monoclinic (P21/c) HfO2 with Lu on 6.25% of the cation sites and compensating vacancies on 1.56% of the O sites, clamped to the polar phase's (001) plane at 0% biaxial strain, in its own lowest orientation, one quasi-random Hf30Lu2O63 cell / r²SCAN+rVV10 / mean atomic charge of Lu from Bader analysis 2.19 e / mean atomic charge of Hf from Bader analysis 2.72 e / mean atomic charge of O from Bader analysis -1.36 e
polar orthorhombic (Pca21) Hf0.5Zr0.5O2 with Lu on 6.25% of the cation sites and compensating vacancies on 1.56% of the O sites, (111) film at -2% biaxial strain, one quasi-random Hf15Zr15Lu2O63 cell / r²SCAN+rVV10 / mean atomic charge of Lu from Bader analysis 2.20 e / mean atomic charge of Hf from Bader analysis 2.72 e / mean atomic charge of Zr from Bader analysis 2.68 e / mean atomic charge of O from Bader analysis -1.36 e
HfO$_{2}$ in the tetragonal P42/nmc phase with 12.5% lutetium and 12.5% tantalum substitution on the cation sublattice, no applied stress, one SQS realization with cell contents Hf$_{24}$Lu$_{4}$Ta$_{4}$O$_{64}$ / r²SCAN+rVV10 / mean atomic charge of Lu from Bader analysis 2.24 e / mean atomic charge of Hf from Bader analysis 2.74 e / mean atomic charge of Ta from Bader analysis 3.01 e / mean atomic charge of O from Bader analysis -1.36 e
monoclinic (P21/c) Hf0.5Zr0.5O2 with Lu on 6.25% of the cation sites and compensating vacancies on 1.56% of the O sites, stress-free, one quasi-random Hf15Zr15Lu2O63 cell / r²SCAN+rVV10 / mean atomic charge of Lu from Bader analysis 2.20 e / mean atomic charge of Hf from Bader analysis 2.72 e / mean atomic charge of Zr from Bader analysis 2.68 e / mean atomic charge of O from Bader analysis -1.36 e